First-principles data

DFT-PBEsol predicts that the point defect V_Se^{0} in tetragonal Zn2SnSe4 (space group I-42m) (35-atom cell, from the pure elements) has a defect formation energy of 1.71 eV.

DFT (r2SCAN) predicts that a (10-10) slab of hexagonal ScAuIn (space group P-62m) (17.6 Å film) has a mean distance to the nearest neighbour of 2.828 Å, a distance between the film's outermost nuclei of 16.62 Å and a shortest distance between two atoms of 2.760 Å.

DFT-PBEsol predicts that the point defect B_i^{0} in tetragonal ZrTaSi (space group P4/nmm) (24-atom cell, from the pure elements) has a defect formation energy of 0.97 eV.

rVV10 predicts that an atomically thin sheet of monoclinic FeNiSe4 (space group C2/m) (1 layer) has a net moment of 0.26 μB/atom.

TASK predicts that triclinic MoAsP (space group P1) has a density of states within about 0.4 eV of the Fermi level of 0.173 states/eV per atom.

PET-OMAD-S (machine-learned potential) gives the point defect P_As^{0} in trigonal HfZrAsP (space group P-3m1) (32-atom cell, from the pure elements) a defect formation energy of -0.29 eV.

SG4 gives a (101) slab of tetragonal Mg2La3Ag (space group P4/mmm) (11.0 Å film) a work function of 2.76 eV.

DFT (r2SCAN) predicts that tetragonal CoPtCu2 (space group P4mm) (remark: without LO-TO splitting) has a top optical phonon of 257 cm-1.

hybrid DFT (HSE06) gives a (110) slab of tetragonal Co4Pt5Zn (space group P4/mmm) (5.7 Å film) (remark: doubtful: the cells may be in different spin or electronic states, so their differences needn't come from the stated change) a density of states within about 0.2 eV of the Fermi level of 0.310 states/eV per atom, a spin polarisation near the Fermi level of -28.09 % and a largest spin moment on one atom of 2.610 μB.

hybrid DFT (HSE06) gives a (110) slab of orthorhombic NbPt2 (space group Immm) (11.4 Å film) a work function of 4.91 eV.

DFT (LDA) gives the point defect V_Br^{0} in a sheet of YBr3 (32-atom cell) (remark: doubtful: the cell's symmetry or starting geometry may have kept it from a lower structure) a theoretical widest gap near the Fermi level of 3.656 eV and a theoretical gap between filled and empty levels of 0.000 eV.

HISS gives the point defect C_i^{0} in tetragonal Y2AuZn3Ga4 (space group P-4m2) (30-atom cell) a density of states within about 0.4 eV of the Fermi level of 0.260 states/eV per atom.

DFT-PBEsol gives Ca4SnP (space group P4/mmm) a density of states within about 0.2 eV of the Fermi level of 0.437 states/eV per atom, a shear modulus (Hill average) of 22.39 GPa, a Young's modulus (Hill average) of 56.48 GPa, an elastic constant C11 of 68.48 GPa, an elastic constant C12 of 32.90 GPa and an elastic constant C13 of 16.72 GPa.

HISS predicts that an atomically thin sheet of hexagonal YHBrI (space group P6_3mc) (1 layer) (remark: doubtful) has an electron affinity of 2.25 eV.

hybrid DFT (HSE06) gives a (100) slab of tetragonal Zn3SSe2 (space group I-4m2) (5.9 Å film) a surface energy of 0.42 J/m2.

hybrid DFT (HSE06) gives the point defect Ge_C (site 1 of 3) in rhombohedral Nb6C3N (space group R3) (1 in 12) a density of states within about 0.4 eV of the Fermi level of 0.343 states/eV per atom.

hybrid DFT (HSE06) gives the point defect K_Na (site 1 of 2) in rhombohedral Na2SrSnCl6 (space group R3) (1 in 8) (remark: doubtful: it includes the strain energy of another functional's geometry) a substitution energy of -0.22 eV.

HSEsol gives a (010) slab of monoclinic PbHfO3 (space group P2_1/m) (10.3 Å film) an electron affinity of 2.08 eV.

DFT (r2SCAN) gives a (110) slab of tetragonal VWSn (space group I4/mmm) (4.5 Å film) (remark: doubtful) a surface energy of 1.80 J/m2.

DFT (r2SCAN) predicts that a (110) slab of monoclinic La2Fe2P2N (space group C2/m) (6.9 Å film) has a work function of 2.14 eV.

DFT-PBEsol predicts that Si substituting for Al (site 3 of 4) in NiCu3Al2 (space group P3m1) (25% Si) (remark: doubtful: the cells may be in different spin or electronic states, so their differences needn't come from the stated change) has a density of states within about 0.4 eV of the Fermi level of 0.531 states/eV per atom and a net spin moment of the cell of 0.300 μB.

TM gives a (001) slab of monoclinic YWN3 (space group C2/c) (8.7 Å film) (remark: doubtful: it includes the strain energy of another functional's geometry) a surface energy of 1.81 J/m2.

EV93 predicts that the point defect V_Au^{0} in monoclinic AuCu4 (space group C2/m) (30-atom cell) has a density of states within about 0.4 eV of the Fermi level of 0.296 states/eV per atom.

DFT (r2SCAN) gives a (110) slab of triclinic PdAg2GaF6 (space group P-1) (12.9 Å film) a mean distance to the nearest neighbour of 2.000 Å, a distance between the film's outermost nuclei of 12.59 Å and a shortest distance between two atoms of 1.820 Å.